Simulation summary

1. ZrTiSiGe [Pm], neutral Ti vacancy (site 4 of 4), 32-atom cell: DFT-PBEsol average outward displacement of the defect's nearest neighbors -0.070 Å, maximum host-atom displacement 0.150 Å
2. NiAs-type PtBi [P63/mmc], neutral Pt vacancy, 48-atom cell: DFT-PBEsol average outward displacement of the defect's nearest neighbors -0.037 Å, maximum host-atom displacement 0.079 Å
3. ordered Ge₀.₂Si₀.₈ [R3m], neutral silicon vacancy (site 7 of 8), calculated in a cell of 30 atoms: DFT-PBEsol average outward displacement of the defect's nearest neighbors -0.382 Å, maximum host-atom displacement 0.739 Å
4. AgPb [Pm-3m], neutral Pb vacancy, 32-atom cell: DFT-PBE average outward displacement of the defect's nearest neighbors -0.537 Å, maximum host-atom displacement 0.537 Å
5. chalcopyrite CuGaSe₂, neutral gallium vacancy, calculated in a cell of 32 atoms: DFT-PBE average outward displacement of the defect's nearest neighbors -0.114 Å, maximum host-atom displacement 0.164 Å
6. CuInSn2P4 [I-4], neutral Sn-on-Cu antisite, 32-atom cell: DFT-PBEsol average outward displacement of the defect's nearest neighbors 0.296 Å, maximum host-atom displacement 0.298 Å
7. Sb₂Se₂Te [R3̄m], neutral tellurium antisite on the selenium site, calculated in a cell of 35 atoms: PBE+D3(BJ) average outward displacement of the defect's nearest neighbors 0.055 Å, maximum host-atom displacement 0.062 Å
8. ordered Ta₀.₇₅Nb₀.₂₅C [P6̄m2], neutral tantalum antisite on the niobium site, calculated in a cell of 32 atoms: DFT-r2SCAN average outward displacement of the defect's nearest neighbors -0.015 Å, maximum host-atom displacement 0.017 Å